Q: What does PBEsol give for randomly placed F atoms on Si sites in NiSi (Pnma) (6.2 per 100 lattice sites, or 12% of the Si sites) (remark: many defects may have changed form on relaxing; a cell changed shape, which a film might not allow)?
A: The typical F–F NN distance is 2.67 angstrom, the typical separation of F from its nearest Si neighbour is 2.86 angstrom, the typical separation of F from its nearest Ni neighbour is 2.01 angstrom, the typical Si–Si NN distance is 2.59 angstrom, the typical separation of Si from its nearest Ni neighbour is 2.27 angstrom and the typical Ni–Ni NN distance is 2.63 angstrom.